Simulation summary

Within MP2 (Psi4, basis: jun-cc-pV(Q+d)Z), the SiH2 + H3Si–NH2 insertion reaction is found to have a ΔE_r of -229.06 kJ mol⁻¹.
the AlCl + H3Si–SiH2OH insertion reaction was studied in MP2 (PySCF, basis: jun-cc-pV(Q+d)Z), where its ΔE_r equals -65.65 kJ mol⁻¹.
Within ωB97M-V (PySCF, def2-TZVPD), the SiHCl + H3Si–NH2 insertion reaction is found to have a ΔE_r of -192.85 kJ mol⁻¹.
the AlF + H3Si–SH insertion reaction was studied in MP2 (PySCF, basis: jul-cc-pV(5+d)Z), where its ΔE_r equals -121.39 kJ mol⁻¹.
the insertion of SiF2 into H3Si-OH was studied in CCSD(T) (PySCF, basis: cc-pV(T+d)Z), where its ΔE_r equals -161.53 kJ mol⁻¹.
the Al(NH2) + H3C–SiH3 insertion reaction was studied in MP2 (Psi4), where its ΔE_r equals -97.65 kJ mol⁻¹.
the GeH(CH3) + H3C–SiH3 insertion reaction was studied in MP2 (Psi4, basis: jun-cc-pV(Q+d)Z), where its ΔE_r equals -155.29 kJ mol⁻¹.
the GaH + H3C–SiH3 insertion reaction was studied in CCSD(T) (PySCF, basis: cc-pV(T+d)Z), where its ΔE_r equals -58.56 kJ mol⁻¹.